Relaxed structures from a DFT study of Cd on In's site at the In core of the 90° Shockley partial in InP (F-43m)

They can include metastable forms and reference structures, such as a clean host or a free molecule. Learned potentials proposed many of the starting structures, and made any amorphous part.

The defect in the dipole's cell (CdIn287P288, net moment 1 μB), relaxed in r2SCAN:
576
Lattice="20.4103 -20.5032 0.021 22.9027 20.5032 -0.0398 0 0 16.707" pbc="T T T"
P 21.228 -17.526 0.023
In 23.621 -16.662 0.025
P 16.279 -14.102 0.022
P 23.511 -14.104 0.012
In 18.696 -13.249 0.019
P 11.417 -10.682 0.031
P 18.673 -10.686 0.009
In 13.842 -9.815 0.008
In 8.969 -6.361 0.023
In 30.683 -6.448 0.007
P 37.673 -3.897 0.015
P 8.893 -3.792 0.026
In 3.975 -2.984 0.02
In 1.133 0.424 0.021
P 36.877 2.928 0.007
In 39.285 3.837 -0.007
P 17.422 6.437 -0.011
P 24.594 6.419 -0.015
P 31.882 6.352 0.036
In 34.31 7.233 0.006
In 19.819 7.281 -0.017
In 27.019 7.263 -0.006
P 19.834 9.832 -0.005
P 27.057 9.827 -0.007
In 15.043 10.648 0.02
In 22.233 10.692 -0.014
In 29.478 10.684 0.011
P 22.185 13.249 -0.014
P 29.456 13.254 -0.007
In 17.38 14.062 -0.001
In 24.589 14.101 -0.016
P 24.467 16.658 -0.027
In 19.626 17.504 -0.017
P 3.567 -0.444 0.089
In 8.32 0.426 0.056
In 31.877 3.768 0.097
P 15.001 13.19 0.074
In 33.114 -3.059 0.225
P 33.823 -0.647 0.761
P 35.979 -0.533 1.896
In 11.569 0.658 1.939
In 12.668 -6.339 2.045
P 12.745 -3.755 1.964
P 30.002 -0.499 1.992
P 22.932 -0.432 2.038
In 25.381 0.442 1.97
P 25.7 2.989 2.045
In 9.058 7.303 2.034
P 17.627 -17.516 2.11
In 20.033 -16.658 2.111
P 19.915 -14.102 2.103
P 27.085 -14.056 2.072
In 15.027 -13.283 2.112
In 22.317 -13.246 2.098
P 15.035 -10.699 2.102
P 22.284 -10.69 2.088
P 29.449 -10.664 2.071
In 31.861 -9.88 2.078
In 10.212 -9.783 2.123
In 17.461 -9.837 2.099
In 24.68 -9.823 2.086
P 17.516 -7.268 2.097
P 24.714 -7.27 2.077
P 31.849 -7.349 2.077
P 10.226 -7.193 2.113
In 19.942 -6.412 2.085
In 27.112 -6.421 2.073
P 20.093 -3.85 2.082
P 27.211 -3.866 2.06
P 5.24 -3.815 2.119
In 15.257 -2.963 2.055
In 22.518 -2.973 2.064
In 29.608 -3.039 2.069
In 36.509 -3.024 2.113
In 7.66 -2.917 2.146
P 15.722 -0.448 2.088
In 4.828 0.433 2.141
In 18.156 0.409 2.07
In 40.869 0.435 2.068
P 4.406 2.974 2.086
P 18.459 2.968 2.054
P 11.385 3.149 2.06
In 35.562 3.687 2.106
In 20.865 3.846 2.058
In 28.163 3.813 2.055
In 6.759 3.905 2.05
In 13.802 3.954 2.083
P 35.509 6.298 2.082
P 20.989 6.404 2.072
P 28.239 6.384 2.073
P 13.825 6.484 2.082
In 30.677 7.225 2.129
In 16.238 7.271 2.081
In 23.394 7.276 2.072
P 16.241 9.814 2.103
P 23.433 9.836 2.077
P 30.702 9.81 2.099
In 18.632 10.674 2.084
In 25.845 10.695 2.079
P 18.582 13.224 2.087
P 25.817 13.258 2.076
In 20.97 14.09 2.076
In 28.234 14.124 2.083
P 20.843 16.642 2.064
In 23.229 17.508 2.06
P 22.872 20.055 2.061
In 34.226 -6.494 2.204
P 33.039 2.863 2.231
P 34.165 -3.964 2.344
P 7.307 -0.366 2.253
In 32.342 0.378 2.552
P 12.349 -0.487 4.033
In 28.814 0.428 4.027
In 37.221 0.412 3.995
P 30.645 -4.061 4.139
In 11.607 -2.973 4.12
In 26.085 -2.985 4.146
P 26.427 -0.44 4.114
P 39.695 -0.437 4.144
In 21.745 0.436 4.135
P 14.923 3.001 4.147
P 22.061 2.986 4.139
In 24.488 3.852 4.132
P 10.248 6.528 4.136
P 21.235 -17.525 4.198
In 23.63 -16.663 4.197
P 16.286 -14.106 4.194
P 23.51 -14.11 4.186
In 18.701 -13.252 4.189
In 25.899 -13.247 4.179
P 11.419 -10.692 4.202
P 18.68 -10.692 4.181
P 25.855 -10.697 4.172
In 28.248 -9.859 4.163
In 13.834 -9.789 4.183
In 21.091 -9.835 4.176
P 21.139 -7.277 4.167
P 28.248 -7.322 4.161
P 13.862 -7.202 4.165
In 30.662 -6.58 4.168
In 16.311 -6.383 4.18
In 23.542 -6.405 4.163
In 9.022 -6.268 4.206
P 37.711 -3.88 4.189
P 16.425 -3.816 4.179
P 23.68 -3.85 4.152
P 9.046 -3.656 4.217
In 3.947 -2.992 4.197
In 18.891 -2.977 4.162
P 3.577 -0.445 4.182
P 19.297 -0.435 4.181
In 1.161 0.428 4.167
In 14.736 0.451 4.22
P 29.353 2.945 4.169
P 36.875 2.963 4.183
P 7.865 3.112 4.17
In 17.326 3.848 4.153
In 39.296 3.835 4.156
In 10.225 4.005 4.195
P 31.879 6.334 4.238
P 17.404 6.401 4.168
P 24.605 6.415 4.152
In 34.311 7.22 4.17
In 12.652 7.318 4.171
In 19.802 7.26 4.16
In 27.029 7.272 4.155
P 12.643 9.85 4.166
P 19.825 9.814 4.167
P 27.074 9.843 4.162
In 15.053 10.64 4.197
In 22.223 10.681 4.165
In 29.498 10.718 4.177
P 15.028 13.175 4.242
P 22.177 13.237 4.164
P 29.503 13.301 4.167
In 17.395 14.075 4.179
In 24.579 14.093 4.162
P 24.449 16.648 4.153
In 19.66 17.528 4.154
In 31.861 3.746 4.313
In 32.941 -3.114 4.432
In 8.365 0.6 4.418
P 32.266 -0.626 5.069
In 10.825 0.605 5.751
P 30.19 -0.628 5.916
P 36.184 -0.478 6.145
P 20.099 -3.854 6.237
P 27.197 -3.888 6.241
In 29.595 -3.117 6.212
In 22.521 -2.977 6.238
P 22.917 -0.435 6.221
In 40.905 0.436 6.21
In 25.327 0.462 6.217
P 18.481 2.977 6.243
P 25.676 3.005 6.232
P 11.431 3.055 6.204
In 20.889 3.845 6.234
In 13.817 3.893 6.247
In 28.123 3.854 6.225
P 13.833 6.439 6.237
P 20.995 6.405 6.246
In 9.053 7.309 6.24
In 23.401 7.268 6.241
P 25.802 13.238 6.249
P 20.852 16.648 6.245
In 23.239 17.518 6.247
P 22.927 20.071 6.239
P 17.619 -17.519 6.29
In 20.029 -16.664 6.288
P 19.911 -14.107 6.28
P 27.079 -14.058 6.285
In 22.314 -13.252 6.276
In 15.074 -13.235 6.281
P 15.054 -10.666 6.268
P 22.281 -10.694 6.267
P 29.447 -10.655 6.26
In 31.854 -9.854 6.28
In 10.215 -9.785 6.289
In 17.48 -9.827 6.267
In 24.677 -9.827 6.257
P 17.53 -7.266 6.253
P 24.709 -7.274 6.253
P 31.849 -7.319 6.282
P 10.229 -7.195 6.29
In 34.243 -6.504 6.347
In 19.952 -6.411 6.252
In 27.11 -6.439 6.251
In 12.671 -6.328 6.278
P 5.203 -3.852 6.279
P 12.742 -3.738 6.292
In 36.523 -3.024 6.267
In 7.608 -2.932 6.289
In 15.248 -2.929 6.289
P 7.004 -0.437 6.337
In 4.632 0.424 6.319
In 18.12 0.431 6.289
P 4.377 2.98 6.279
In 35.655 3.839 6.286
In 6.739 3.897 6.285
P 28.226 6.414 6.253
P 35.557 6.402 6.267
In 16.233 7.264 6.261
In 30.664 7.252 6.298
P 16.242 9.809 6.283
P 23.431 9.827 6.251
P 30.698 9.829 6.271
In 18.635 10.664 6.257
In 25.843 10.678 6.251
P 18.594 13.213 6.257
In 20.978 14.094 6.254
In 28.215 14.096 6.251
P 34.199 -3.963 6.446
P 15.658 -0.387 6.411
P 33.23 2.931 6.415
In 33.88 0.449 6.767
P 10.554 -0.453 8.081
In 29.12 0.437 8.144
P 26.626 -0.426 8.223
In 37.378 0.397 8.199
In 28.271 -9.799 8.344
P 21.139 -7.269 8.344
P 13.896 -7.243 8.34
P 28.302 -7.249 8.344
In 16.336 -6.411 8.345
In 23.546 -6.399 8.34
P 16.485 -3.856 8.33
P 30.787 -3.854 8.339
P 23.692 -3.837 8.326
In 18.928 -2.994 8.333
In 26.099 -2.955 8.318
In 11.27 -2.925 8.281
P 19.367 -0.46 8.314
P 39.776 -0.449 8.317
In 21.767 0.444 8.305
P 7.931 2.983 8.341
P 22.068 2.992 8.326
P 29.387 2.978 8.289
P 15.005 3.113 8.334
In 39.301 3.844 8.346
In 10.283 3.913 8.301
In 17.382 3.91 8.337
In 24.487 3.868 8.323
P 24.595 6.422 8.337
P 10.252 6.456 8.306
P 17.442 6.451 8.345
In 12.651 7.272 8.324
In 19.834 7.292 8.338
In 27.018 7.263 8.345
P 12.648 9.808 8.329
P 19.84 9.841 8.349
P 27.051 9.825 8.347
In 22.238 10.695 8.342
P 22.187 13.249 8.345
P 29.44 13.239 8.347
In 17.396 14.041 8.344
In 24.591 14.1 8.342
P 24.466 16.655 8.337
In 19.647 17.498 8.335
P 21.225 -17.525 8.383
In 23.613 -16.656 8.384
P 16.283 -14.098 8.376
P 23.512 -14.098 8.369
In 18.703 -13.25 8.37
In 25.89 -13.195 8.358
P 11.416 -10.676 8.385
P 18.679 -10.688 8.359
P 25.872 -10.647 8.35
In 13.842 -9.816 8.362
In 21.091 -9.83 8.355
In 8.95 -6.382 8.38
In 30.705 -6.416 8.359
P 37.698 -3.918 8.351
P 8.853 -3.824 8.383
In 3.971 -2.987 8.381
In 1.153 0.427 8.402
In 8.171 0.409 8.426
P 36.887 2.933 8.363
In 31.873 3.771 8.443
P 31.881 6.354 8.385
In 34.306 7.242 8.355
In 15.044 10.643 8.371
In 29.472 10.675 8.362
P 15.009 13.188 8.422
P 3.574 -0.445 8.456
In 14.536 0.602 8.526
In 33.197 -3.078 8.608
P 33.944 -0.61 9.223
In 12.059 0.608 9.825
P 35.999 -0.62 10.118
P 12.758 -3.727 10.293
P 30.022 -0.491 10.314
In 25.393 0.449 10.315
P 27.082 -14.06 10.429
P 22.285 -10.686 10.444
P 29.445 -10.665 10.424
In 31.855 -9.88 10.427
In 17.464 -9.845 10.448
In 24.681 -9.817 10.441
P 17.523 -7.279 10.439
P 24.717 -7.263 10.43
P 31.843 -7.348 10.429
In 19.945 -6.417 10.434
In 27.116 -6.411 10.427
In 12.674 -6.31 10.393
P 20.101 -3.856 10.427
P 27.219 -3.855 10.408
In 22.523 -2.97 10.411
In 29.619 -3.032 10.419
In 15.286 -2.94 10.396
P 15.92 -0.453 10.403
P 22.956 -0.43 10.377
In 18.288 0.427 10.425
In 40.865 0.442 10.434
P 4.394 2.973 10.445
P 11.428 3.049 10.377
P 18.508 2.983 10.421
P 25.704 2.996 10.4
In 35.545 3.707 10.441
In 28.163 3.821 10.408
In 6.75 3.897 10.401
In 20.901 3.86 10.422
In 13.789 3.96 10.393
P 35.505 6.309 10.432
P 21.003 6.416 10.428
P 28.24 6.39 10.426
P 13.842 6.489 10.425
In 9.055 7.302 10.381
In 16.249 7.277 10.434
In 23.405 7.282 10.43
P 23.436 9.84 10.434
P 30.705 9.817 10.45
In 18.637 10.676 10.44
In 25.848 10.694 10.436
P 18.585 13.226 10.446
P 25.815 13.255 10.434
In 20.973 14.091 10.435
In 28.23 14.117 10.44
P 20.843 16.645 10.429
In 23.231 17.51 10.423
P 22.871 20.058 10.437
P 17.632 -17.512 10.468
In 20.04 -16.654 10.472
P 19.915 -14.1 10.46
In 15.027 -13.28 10.464
In 22.317 -13.243 10.456
P 15.036 -10.699 10.457
In 10.215 -9.774 10.477
P 10.234 -7.186 10.463
P 5.231 -3.825 10.478
In 36.517 -3.131 10.456
In 7.651 -2.929 10.512
In 4.803 0.43 10.525
In 30.676 7.233 10.478
P 16.247 9.818 10.455
In 34.228 -6.532 10.558
P 7.256 -0.387 10.65
P 33.027 2.882 10.584
P 34.167 -3.999 10.731
In 32.336 0.407 10.945
P 12.345 -0.42 12.206
In 11.65 -2.886 12.45
P 39.571 -0.438 12.444
In 28.819 0.426 12.362
In 37.079 0.415 12.397
P 16.275 -14.113 12.548
P 23.509 -14.11 12.544
In 18.694 -13.257 12.545
In 25.898 -13.248 12.533
P 18.675 -10.696 12.536
P 25.852 -10.698 12.527
In 28.245 -9.863 12.518
In 13.832 -9.782 12.535
In 21.086 -9.836 12.531
P 21.135 -7.277 12.522
P 28.242 -7.325 12.515
P 13.862 -7.195 12.512
In 30.657 -6.588 12.525
In 16.317 -6.397 12.52
In 23.538 -6.402 12.515
P 30.633 -4.069 12.49
P 16.445 -3.839 12.509
P 23.676 -3.846 12.503
In 18.905 -2.983 12.509
In 26.081 -2.98 12.493
P 19.404 -0.455 12.525
P 26.429 -0.434 12.463
In 1.16 0.427 12.548
In 14.749 0.404 12.47
In 21.82 0.439 12.496
P 29.35 2.946 12.519
P 14.928 2.978 12.456
P 22.079 2.992 12.508
P 36.849 2.964 12.515
P 7.881 3.095 12.508
In 17.317 3.839 12.5
In 39.287 3.827 12.505
In 24.501 3.858 12.496
In 10.252 3.973 12.454
P 17.409 6.396 12.52
P 24.613 6.42 12.51
P 10.253 6.505 12.468
In 34.309 7.224 12.527
In 12.649 7.319 12.501
In 19.804 7.261 12.516
In 27.036 7.276 12.514
P 12.639 9.849 12.512
P 19.826 9.816 12.526
P 27.08 9.846 12.519
In 22.224 10.683 12.522
In 29.503 10.723 12.531
P 22.177 13.239 12.523
P 29.514 13.307 12.52
In 17.391 14.062 12.541
In 24.58 14.094 12.52
P 24.449 16.649 12.514
In 19.634 17.526 12.505
P 21.239 -17.525 12.559
In 23.633 -16.664 12.558
P 11.419 -10.689 12.557
In 9.035 -6.253 12.555
P 37.693 -3.889 12.569
P 9.079 -3.644 12.561
In 3.949 -2.994 12.556
P 3.58 -0.446 12.58
P 31.874 6.351 12.589
In 15.053 10.628 12.55
P 15.026 13.161 12.602
In 31.849 3.77 12.669
In 32.923 -3.125 12.805
In 8.375 0.584 12.772
P 32.228 -0.636 13.394
In 10.899 0.659 13.979
P 30.163 -0.644 14.26
P 36.097 -0.481 14.539
In 40.812 0.427 14.544
P 11.429 3.095 14.522
In 13.812 3.912 14.524
P 17.605 -17.521 14.637
In 20.02 -16.669 14.641
P 19.902 -14.111 14.636
P 27.087 -14.065 14.634
In 22.307 -13.256 14.631
In 15.068 -13.237 14.637
P 15.051 -10.667 14.619
P 22.274 -10.697 14.622
P 29.447 -10.67 14.608
In 31.853 -9.868 14.631
In 10.218 -9.781 14.645
In 17.477 -9.826 14.623
In 24.67 -9.831 14.611
P 17.526 -7.264 14.608
P 24.699 -7.278 14.606
P 31.839 -7.335 14.637
P 10.236 -7.189 14.64
In 19.949 -6.411 14.609
In 27.1 -6.448 14.605
In 12.673 -6.311 14.622
P 20.098 -3.853 14.596
P 27.173 -3.896 14.591
P 5.22 -3.848 14.632
P 12.751 -3.722 14.628
In 29.569 -3.136 14.564
In 15.27 -2.965 14.619
In 22.522 -2.976 14.595
In 36.484 -3.021 14.641
In 7.634 -2.946 14.627
P 15.749 -0.458 14.601
P 22.934 -0.436 14.606
In 18.178 0.407 14.581
In 25.345 0.458 14.586
P 4.398 2.978 14.632
P 18.462 2.967 14.6
P 25.682 3.003 14.595
In 20.871 3.841 14.591
In 28.128 3.849 14.586
In 35.633 3.824 14.646
In 6.763 3.892 14.62
P 20.992 6.401 14.601
P 28.231 6.41 14.61
P 35.554 6.391 14.617
P 13.833 6.455 14.57
In 9.063 7.293 14.572
In 16.234 7.267 14.605
In 23.4 7.266 14.597
P 16.242 9.811 14.639
P 23.433 9.826 14.606
P 30.701 9.834 14.627
In 18.634 10.669 14.613
In 25.846 10.68 14.606
P 18.587 13.218 14.624
P 25.81 13.241 14.603
In 20.97 14.102 14.608
In 28.225 14.099 14.602
P 20.835 16.658 14.597
In 23.224 17.522 14.598
P 22.857 20.071 14.578
In 34.232 -6.518 14.703
P 7.074 -0.443 14.734
In 4.685 0.426 14.697
In 30.665 7.257 14.66
P 34.172 -3.986 14.809
P 33.205 2.941 14.755
In 33.748 0.443 15.141
P 10.849 -0.359 16.47
In 29.135 0.425 16.512
In 11.323 -2.909 16.648
P 26.634 -0.434 16.592
In 37.309 0.371 16.631
P 29.393 2.969 16.648
In 10.275 3.937 16.61
In 25.889 -13.204 16.704
P 25.865 -10.659 16.7
In 21.086 -9.83 16.71
In 28.265 -9.821 16.693
P 21.133 -7.268 16.702
P 28.283 -7.275 16.695
P 13.892 -7.24 16.688
In 16.333 -6.409 16.704
In 23.541 -6.401 16.697
P 16.477 -3.851 16.696
P 30.733 -3.899 16.689
P 23.687 -3.84 16.686
In 18.923 -2.992 16.69
In 26.095 -2.96 16.678
P 19.323 -0.452 16.687
P 39.731 -0.447 16.671
In 21.738 0.438 16.675
Cd 15.017 0.678 16.681
P 7.945 2.984 16.693
P 22.055 2.986 16.681
P 14.898 3.151 16.67
In 17.316 3.894 16.68
In 24.478 3.863 16.68
P 10.257 6.47 16.66
In 12.662 7.268 16.669
P 12.65 9.804 16.684
